Computed values

Crystal  Space group  System  Theory  Result
Pb2InN  Cmcm  -  DFT-LDA  DOS within ~0.2 eV of EF 0.418 states/eV per atom
Mg4SSe2Te  #6  -  DFT (PBEsol)  mean bond length between the Mg site and its 4 nearest neighbours 2.597 angstrom
eta2-AlCu  #12  -1.2% biaxial strain in the (001) plane  PET-OMat-S (machine-learned potential)  E_strain 2.684 meV per atom; mean in-plane stress σ∥ (positive = tensile) -2.605 GPa
LaSc2BO6  #155  -  DFT (PBE)  volume 12.3 A^3/atom
InGa3Al2N6  Cm  -  DFT-LDA  conduction-band effective mass 0.20 m_e
HfTa2Nb2C5  #166  -3% biaxial strain in the (0001) plane  WC  theoretical E_gap 0.00 eV
InAl2As3  #44  -  r2SCAN meta-GGA  theoretical minimum vertical band gap 1.653 eV
LaPtZnGa  #160  -  DFT (PBE)  volume 21.9 A^3/atom